First-principles data

- Ba2SrRuS6 (I4/m): PBEsol (remark: doubtful: the average over energy may be far from the value at the Fermi level itself, and can even change the other way) density of states within about 0.2 eV of the Fermi level 0.555 states/eV per atom
- Ta-Co-Ir compound TaCoIr (Cmcm), lattice parameters set to TaCoNi values: HISS calculated band gap 0.0 eV
- Lu2Pb2O7 (lutetium lead oxide) (Fd-3m): HSE06 calculated band gap 2.2 eV
- Fe-Ir-Ga compound FeIr3Ga2 (P4/mmm), +2% biaxial strain parallel to (110): WC density of states within about 0.2 eV of the Fermi level 0.519 states/eV per atom, spin polarisation near the Fermi level -48.11 %, largest spin moment on one atom 3.072 μB
- RbCl3 (rubidium chloride) (R-3m): PBEsol+D3(BJ) volume 40 Å³/atom
- CsScCdCl6 (P312): PBEsol volume 33 Å³/atom
- CsPbGeO3F (P-6m2): HSE06 calculated band gap 4.3 eV
- Ir5Al (P4/mmm): HSE06 (remark: doubtful: the cell is unstable against strain in DFT) elastic constant C11 256.1 GPa, elastic constant C12 359.2 GPa, elastic constant C13 255.9 GPa, elastic constant C33 532.2 GPa, elastic constant C44 140.2 GPa